Calculated properties

Re on Ga2AsSb (110)
functional: r2SCAN with HSE06 band edges
remark: this method failed a lab check: a barrier's change between two contacts on one III–V crystal; this method failed a lab check: a barrier's change between two nitrides or other such compounds on Si or Ge
n-type barrier height: 0.02 eV
p-type barrier height: 0.39 eV